Computed values

Task: estimate the SevenNet-0 (machine-learned potential) result for cubic Ta3TiRu4 in Im-3m, No. 229.
Answer: volume 15.7 Å³ per atom

Task: estimate the r2SCAN-L result for cubic ZrFe2Zn20 in Fd-3m, No. 227.
Answer: volume 14.4 Å³ per atom

Task: estimate the HSEsol result for monoclinic Na2CdSiSe3S in Cm, No. 8.
Answer: volume 22.5 Å³ per atom

Task: estimate the DFT (r2SCAN) result for orthorhombic MnFeCo2As2 in Pmc2_1, No. 26.
Answer: volume 12.9 Å³ per atom